DFT results

Fe6AlSi (space group R-3m) was studied in r²SCAN, where its density of states within about 0.2 eV of the Fermi level equals 0.852 states/eV per atom, its spin polarisation near the Fermi level equals -55.18 % and its largest spin moment on one atom equals 2.579 μB. Within HSE06, V3Pd2Pt (space group P4/mmm) (+0.8% uniaxial strain along [110]) is found to have a calculated band gap of 0.00 eV.